At the r2SCAN+rVV10 level, Rb2SrCl4 (Pbam, no. 55) shows a m*h,b of 3.1 m₀, an effective mass of holes in the c direction of 4.0 m₀ and a hole effective mass along [100] of 7.0 m₀.
At the r²SCAN level, CaZrTi2O7 (C2/c, no. 15) shows a m*h,b of 2.2 m₀, a hole effective mass mh* at 10° to the [10−1] axis of 2.6 m₀ and a hole effective mass mh* at 15° to the [101] axis of 6.4 m₀.
At the r2SCAN+rVV10 level, Bi3AsSe3 (P21/m, no. 11) shows a m*h,b of 0.079 m₀, a hole mass 5° off the bc-plane normal of 0.34 m₀ and a hole mass 5° off the c-axis of 0.65 m₀.
According to r²SCAN, Ta2W2O11 (C2, no. 5) has a hole effective mass along [100] of 1.5 m₀ and a m*h,b of 5.5 m₀.
At the r²SCAN level, Cu2S (P43212) shows an effective hole mass parallel to the ab plane of 1.8 m₀ and an effective mass of holes in the c direction of 1.9 m₀. Experimentally, Cu2S (α, orthorhombic) has a hole mass of 1.8 m_e. Experimentally, Cu2S (γ) has a hole mass of 3 m_e (optical).
According to r²SCAN, CaMgSe2 (R3m, no. 160) has an effective hole mass parallel to the ab plane of 3.6 m₀ and an effective mass of holes in the c direction of 0.20 m₀.
According to r2SCAN+rVV10, Na8As2Po (Immm, no. 71) has a hole effective mass along [100] of 0.32 m₀, a m*h,b of 2.2 m₀ and an effective mass of holes in the c direction of 11 m₀.
According to r²SCAN, Zn2SnGeN4 (I-4, no. 82) has an effective hole mass parallel to the ab plane of 1.2 m₀ and an effective mass of holes in the c direction of 1.0 m₀.
According to r2SCAN+U, LaCuZnFeO6 (Pc, no. 7) has a hole mass 25° off the bc-plane normal of 3.1 m₀, a m*h,b of 5.0 m₀ and a hole effective mass mh* at 5° to the [10−1] axis of 42 m₀.
According to r2SCAN+U, SrCoPuO6 (P-31c, no. 163) has an effective hole mass parallel to the ab plane of 2.9 m₀ and an effective mass of holes in the c direction of 2.4 m₀.
According to r2SCAN+rVV10, C20H36Sn2 (P-1, no. 2) has a valence-band hole effective mass at an angle of 7° to a of 2.1 m₀, a hole mass 6° off the c-axis of 9.6 m₀ and a hole mass mh along the reciprocal axis b* of 42 m₀.
According to r2SCAN+rVV10, Li3PaBr2Cl6 (C2/m, no. 12) has a hole effective mass along [100] of 2.9 m₀, a m*h,b of 11 m₀ and an effective mass of holes along c* of 48 m₀.
According to r²SCAN, vaterite calcium carbonate (C2/c, no. 15) has an effective mass of holes along c* of 7.8 m₀, a m*h,b of 20 m₀ and a hole effective mass along [100] of 26 m₀.
At the r2SCAN+rVV10 level, TlCl2 (I41/a, no. 88) shows an effective hole mass parallel to the ab plane of 7.7 m₀ and an effective mass of holes in the c direction of 4.5 m₀.
According to r2SCAN+rVV10, C11H16N2O2S (P-1, no. 2) has a hole mass 20° off the (010) normal of 6.1 m₀, a hole effective mass mh* at 10° to the [10−1] axis of 8.0 m₀ and a hole effective mass mh* at 8° to the [1−11] axis of 35 m₀.
At the r2SCAN+rVV10 level, Tl2MgSnSe4 (I-42m, no. 121) shows an effective hole mass parallel to the ab plane of 0.36 m₀ and an effective mass of holes in the c direction of 2.6 m₀.
At the r²SCAN level, Ag3HfF9 (Cc, no. 9) shows a m*h,b of 5.8 m₀ and a valence-band hole effective mass at an angle of 8° to a of 20 m₀.
According to r2SCAN+rVV10, C13H14CdCl2N2 (P2/c, no. 13) has a m*h,b of 0.89 m₀ and a hole effective mass along [100] of 1.9 m₀.
At the r2SCAN+rVV10 level, RbHoMgCl6 (P-31c, no. 163) shows an effective hole mass parallel to the ab plane of 5.4 m₀ and an effective mass of holes in the c direction of 17 m₀.
According to r2SCAN+U, Na2MnPd2O6 (C2/m, no. 12) has a valence-band hole effective mass at an angle of 6° to a of 3.5 m₀ and a hole effective mass perpendicular to that direction of 19 m₀.
At the r2SCAN+U+rVV10 level, MgCoCl4 (P2/m, no. 10) shows a m*h,b of 0.65 m₀ and an effective mass of holes in the c direction of 9.8 m₀.
At the r2SCAN+rVV10 level, KDyMgBr6 (P-31c, no. 163) shows an effective hole mass parallel to the ab plane of 8.2 m₀ and an effective mass of holes in the c direction of 2.3 m₀.
At the r2SCAN+U+rVV10 level, RbMoBr6 (C2/c, no. 15) shows a hole effective mass along [100] of 0.54 m₀ and a m*h,b of 1.4 m₀.
According to r2SCAN+rVV10, LaBiSe3 (P21/m, no. 11) has a hole mass 15° off the c-axis of 0.63 m₀, a m*h,b of 0.94 m₀ and a hole mass 15° off the bc-plane normal of 4.0 m₀.
According to r2SCAN+U, CaCoFeF6 (P42nm, no. 102) has an effective mass of holes in the c direction of 35 m₀.
According to r2SCAN+rVV10, Rb2SiS4 (C2/m, no. 12) has a m*h,b of 0.54 m₀, a hole effective mass mh* at 9° to the [10−1] axis of 7.1 m₀ and a hole effective mass mh* at 17° to the [101] axis of 18 m₀.
According to r2SCAN+rVV10, TlGa3I4 (Cmmm) has a hole effective mass along [100] of 0.25 m₀, a m*h,b of 0.30 m₀ and an effective mass of holes in the c direction of 0.33 m₀.
At the r2SCAN+U+rVV10 level, MnIF (P21/c, no. 14) shows a m*h,b of 5.2 m₀, a hole mass 5° off the c-axis of 5.8 m₀ and a hole mass 5° off the bc-plane normal of 23 m₀.
At the r2SCAN+U+rVV10 level, RbMnVCl6 (C2, no. 5) shows a m*h,b of 6.2 m₀, a valence-band hole effective mass at an angle of 4° to a of 11 m₀ and an effective mass of holes at 4° to the ab-plane normal of 45 m₀.
At the r²SCAN level, strontium titanium oxide (Imma, no. 74) shows a hole effective mass along [100] of 1.6 m₀, an effective mass of holes in the c direction of 1.7 m₀ and a m*h,b of 2.8 m₀.
According to r2SCAN+rVV10, K2TlRuBr6 (P-1, no. 2) has a hole mass 16° off the c-axis of 1.9 m₀, a hole mass 13° off the (010) normal of 3.9 m₀ and a valence-band hole effective mass at an angle of 14° to a of 6.4 m₀.
According to r2SCAN+U, Ni2Fe3V(PO4)6 (R3, no. 146) has an effective hole mass parallel to the ab plane of 2.2 m₀.